- W2S3Te (Imm2), +2.4% biaxial strain in the (010) plane: MACE-MPA-0+D3(BJ) (machine-learned potential) strain energy 15.03 meV atom⁻¹, avg. in-plane stress (+ = tension) 4.994 GPa
- cubic CrIn2O4 (Fd-3m, no. 227): DFT-PBEsol (remark: not the ground state) total magnetic moment per atom 0.00 μ_B/atom
- orthorhombic GaGeLu (Imma, no. 74): DFT-PBE DOS within ~0.2 eV of EF 0.400 states/eV per atom
- trigonal As2Ga3Sb (P3m1, no. 156): MS2 mean atomic volume 24.8 Å^3/atom
- VGeSi (F222), +2.4% biaxial strain in the (010) plane, other dimensions held: revPBE DOS within ~0.2 eV of EF 0.699 states/eV per atom
- ZrSe2, sheet, on the lattice of PtSe2: DFT-r2SCAN electron affinity (EA) 5.21 eV
- trigonal Au3CdPb (P3m1, no. 156): PET-OMAD-S (machine-learned potential) elastic stiffness coefficient c11 99.25 GPa, elastic stiffness coefficient c12 98.05 GPa, elastic stiffness coefficient c13 68.09 GPa, elastic stiffness coefficient c33 105.6 GPa, elastic stiffness coefficient c44 17.59 GPa
- trigonal S3TeTi2 (P3m1, no. 156), cell parameters taken from Mo2S3Te: DFT-PBE theoretical energy gap 0.00 eV